Computed values

optB86b-vdW gives a neutral vacancy on the W sublattice (V$_{\mathrm{W}}$) (site 2 of 2) in NbW$_2$S$_3$Se$_3$ [P3m1] (36-atom supercell, referenced to the pure elements) (remark: doubtful: it includes the strain energy of another functional's geometry) a formation energy of 5.00 eV.
DFT (PBEsol) predicts that a neutral vacancy on the Se sublattice (V$_{\mathrm{Se}}$) (site 2 of 2) in Y$_8$Pt$_3$PSe$_4$ [R-3m] (32-atom supercell, referenced to the pure elements) has a formation energy of 4.28 eV.
DFT-LDA gives a neutral vacancy on the Se sublattice (V$_{\mathrm{Se}}$) in CsHSe [R3m] (36-atom supercell, referenced to the pure elements) (remark: doubtful: it includes the strain energy of another functional's geometry) a formation energy of 2.30 eV.
r2SCAN meta-GGA predicts that neutral antisite As on the Pd sublattice (As$_{\mathrm{Pd}}$) in Ba$_2$Pd$_6$GeAs [R-3m] (30-atom supercell, referenced to the pure elements) has a formation energy of 0.54 eV.